With r2SCAN+rVV10, we obtain for bis(ethylcyclopentadienyl)ruthenium adsorbed on a full inhibitor layer of butylsilane (bound by SiH3(nBu) → SiC4H11* + ½ H2; 6.1 per nm²), less one molecule per cell, on clean copper (111) surface (A = 1.48 nm² per cell) a min. d(H···H) between adsorbate and inhibitor of 2.13 Å, an elevation of the precursor's Ru above the highest non-hydrogen atom of the undisturbed layer of 2.4 Å and a sum of the Bader net atomic charges over the adsorbed molecule of 0.00 e.
Calculations on tricarbonyl(1,3-cyclohexadiene)ruthenium adsorbed on a full inhibitor layer of ethanol (bound by EtOH → C2H5O* + ½ H2; 6.7 per nm²) on TiN(100) (clean surface) (A = 1.78 nm² per cell) with r2SCAN+rVV10 (remark: its electronic state is in doubt) yield a min. d(H···H) between adsorbate and inhibitor of 2.18 Å, an elevation of the precursor's Ru above the highest non-hydrogen atom of the undisturbed layer of 3.4 Å and a sum of the Bader net atomic charges over the adsorbed molecule of -0.01 e.
With r2SCAN+rVV10, we obtain for tetrakis(dimethylamido)hafnium adsorbed on a full inhibitor layer of 1,2-ethanedithiol (bound by ethanedithiol → C2H5S2* + ½ H2; 3.2 per nm²), less one molecule per cell, on clean ruthenium (0001) surface (A = 1.57 nm² per cell) a min. d(H···H) between adsorbate and inhibitor of 2.04 Å, an elevation of the precursor's Hf above the highest non-hydrogen atom of the undisturbed layer of 2.5 Å and a sum of the Bader net atomic charges over the adsorbed molecule of -0.05 e.
With r2SCAN+rVV10, we obtain for bis(1-dimethylamino-2-propoxo)nickel adsorbed on a full inhibitor layer of (dimethylamino)trimethylsilane (bound by SiMe3(NMe2) + H* → SiC3H9* + C2H7N; 2.8 per nm²) on amorphous SiO2 with 4.1 OH per nm² (1.45 nm² cell) (remark: crowded by its periodic images; one patch of a glass that a learned potential made; the slab has a lower form) a min. d(H···H) between adsorbate and inhibitor of 2.21 Å, an elevation of the precursor's Ni above the highest non-hydrogen atom of the undisturbed layer of 2.6 Å and a sum of the Bader net atomic charges over the adsorbed molecule of 0.00 e.
With r2SCAN+rVV10, we obtain for tricarbonyl(trimethylenemethane)ruthenium adsorbed on a full inhibitor layer of octylphosphonic acid (bound by OctPO3H2 + NH2* → PC8H18O3* + NH3; 4.3 per nm²), less one molecule per cell, on amorphous Si3N4 with surface densities of 4.3 NH2 and 4.3 NH per nm² (A = 1.16 nm² per cell) (remark: energies may be too low, as the slab itself rearranged; one patch of a glass that a learned potential made; the reference layer relaxed to a lower form; the slab has a lower form) a min. d(H···H) between adsorbate and inhibitor of 2.16 Å, an elevation of the precursor's Ru above the highest non-hydrogen atom of the undisturbed layer of 0.1 Å and a sum of the Bader net atomic charges over the adsorbed molecule of -0.02 e.
With r2SCAN+rVV10, we obtain for dimethylbis(methylcyclopentadienyl)hafnium adsorbed on a full inhibitor layer of acetylacetone (enol) (bound by Hacac → C5H7O2* + ½ H2; 2.7 per nm²) on bare W(110) (1.48 nm² cell) a min. d(H···H) between adsorbate and inhibitor of 2.02 Å, an elevation of the precursor's Hf above the highest non-hydrogen atom of the undisturbed layer of 3.7 Å and a sum of the Bader net atomic charges over the adsorbed molecule of 0.00 e.
Calculations on tetrakis(dimethylamido)hafnium adsorbed on a full inhibitor layer of (dimethylamino)trimethylsilane (bound by SiMe3(NMe2) + H* → SiC3H9* + C2H7N; 3.3 per nm²) on Si0.5Ge0.5(100) with OH on each dimer's Si and H on its Ge, on alternate sides of the row (A = 1.22 nm² per cell) with r2SCAN+rVV10 (remark: one random arrangement of the alloy) yield a min. d(H···H) between adsorbate and inhibitor of 2.17 Å and an elevation of the precursor's Hf above the highest non-hydrogen atom of the undisturbed layer of 3.4 Å.
With r2SCAN+rVV10, we obtain for tetrakis(dimethylamido)hafnium adsorbed on a full inhibitor layer of aniline (bound by aniline → C6H6N* + ½ H2; 3.4 per nm²) on bare WC(0001) with an outermost W layer (A = 0.88 nm² per cell) (remark: crowded by its periodic images; the layer has a lower form) a min. d(H···H) between adsorbate and inhibitor of 2.20 Å, an elevation of the precursor's Hf above the highest non-hydrogen atom of the undisturbed layer of 2.6 Å and a sum of the Bader net atomic charges over the adsorbed molecule of -0.01 e.
With r2SCAN+rVV10, we obtain for (cyclopentadienyl)tris(dimethylamido)hafnium adsorbed on a full inhibitor layer of 1-hexyne (bound by BuCCH + OH* → C6H9* + H2O; 5.0 per nm²) on amorphous HfO2 with 6.7 OH/nm² (A = 1.19 nm² per cell) (remark: one patch of a glass that a learned potential made) a min. d(H···H) between adsorbate and inhibitor of 2.18 Å, an elevation of the precursor's Hf above the highest non-hydrogen atom of the undisturbed layer of 0.7 Å and a sum of the Bader net atomic charges over the adsorbed molecule of 0.01 e.
Calculations on tricarbonyl(trimethylenemethane)ruthenium adsorbed on a full inhibitor layer of butylphosphonic acid (bound by BuPO3H2 → PC4H10O3* + ½ H2; 5.4 per nm²), less one molecule per cell, on clean cobalt (0001) surface (A = 1.47 nm² per cell) with r2SCAN+rVV10 yield a min. d(H···H) between adsorbate and inhibitor of 2.22 Å, an elevation of the precursor's Ru above the highest non-hydrogen atom of the undisturbed layer of 1.8 Å and a sum of the Bader net atomic charges over the adsorbed molecule of -0.01 e.
Calculations on bis(ethylbenzene)molybdenum adsorbed on a full inhibitor layer of butylphosphonic acid (bound by BuPO3H2 → PC4H10O3* + ½ H2; 5.9 per nm²), less one molecule per cell, on bare Mo(110) (1.54 nm² cell) with r2SCAN+rVV10 (remark: the reference layer relaxed to a lower form) yield a min. d(H···H) between adsorbate and inhibitor of 2.30 Å.
Calculations on tricarbonyl(trimethylenemethane)ruthenium adsorbed on a full inhibitor layer of (dimethylamino)trimethylsilane (bound by SiMe3(NMe2) → SiC5H14N* + H*; 2.7 per nm²) on adsorbate-free (111) surface of CoSi2 whose outermost trilayer is Si-Co-Si (A = 1.10 nm² per cell) with r2SCAN+rVV10 yield a min. d(H···H) between adsorbate and inhibitor of 2.24 Å, an elevation of the precursor's Ru above the highest non-hydrogen atom of the undisturbed layer of 2.3 Å and a sum of the Bader net atomic charges over the adsorbed molecule of -0.01 e.